{"compound": "benzaldehyde adsorbed on hydroxylated anatase TiO2(001), with 4.7 terminal OH per nm²", "system": "undissociated, 0.78 molecules/nm²", "method": "RPBE-D3//r²SCAN+rVV10", "remark": "not checked against measurements; the real surface's reconstruction is left out", "adsorption energy (negative if bound) [eV]": -0.92}
{"compound": "C2H2 adsorbed on bare Rh(111)", "system": "coverage 1.01 per nm², intact", "method": "RPBE", "remark": "the same calculation in r2SCAN+rVV10 missed its lab check", "adsorption energy (negative if bound) [eV]": -2.12}
{"compound": "cyclo-CH(CH3)CH2CH2CH2CH2 adsorbed on Ru(0001)", "method": "optB88-vdW//rev-vdW-DF2", "remark": "the same calculation in rev-vdW-DF2 missed its lab check", "adsorption energy E_ads (negative = bound) [eV]": -0.85, "energy of formation from CH4(g) and H2(g) [eV]": 3.17}
{"compound": "CH2CH2CH2CH2CH2 ring adsorbed on N/Ti-terminated TiN(100)", "method": "RPBE//rev-vdW-DF2", "remark": "the same calculation in rev-vdW-DF2 missed its lab check", "adsorption energy E_ads (negative = bound) [eV]": 0.28, "energy of formation from CH4(g) and H2(g) [eV]": 4.39}
{"compound": "SiMe3(NMe2) adsorbed on amorphous HfO2 with 6.7 F per nm²", "system": "undissociated, 0.84 molecules/nm²", "method": "RPBE-D3//r²SCAN+rVV10", "remark": "not checked against measurements; one small patch, and a learned potential made the glass; the surface is metastable, as it has a lower form", "adsorption energy (negative if bound) [eV]": -1.43}
{"compound": "tricarbonyl(1,3-cyclohexadiene)ruthenium adsorbed on β-Si3N4(0001) with 6.0 NH2 and 6.0 NH per nm²", "system": "undissociated, 0.67 molecules/nm²", "method": "HSE06-D3//r²SCAN+rVV10", "remark": "not checked against measurements", "adsorption energy (negative if bound) [eV]": -0.68}
{"compound": "hexafluorobutadiene adsorbed on amorphous Al2O3 with 7.2 OH per nm²", "system": "undissociated, 0.90 molecules/nm²", "method": "r²SCAN+rVV10", "remark": "not checked against measurements; one small patch, and a learned potential made the glass; the surface is metastable, as it has a lower form", "adsorption energy (negative if bound) [eV]": -0.88}
{"compound": "SiF4 on the Si-terminated tetragonal MoSi2(112) surface at an initial F coverage of 14.5 atoms/nm²", "system": "A = 1.24 nm²", "method": "r²SCAN+rVV10//rev-vdW-DF2", "remark": "the same calculation in rev-vdW-DF2 missed its lab check on clean surfaces; the surface itself rearranges; the layer rearranges into a lower form than its reference; the layer has a lower arrangement that the search missed; may include a further rebuilding of the surface", "adsorption energy E_ads (negative = bound) [eV]": -0.40, "adsorption energy relative to that on the clean surface (positive = destabilized) [eV]": -0.14}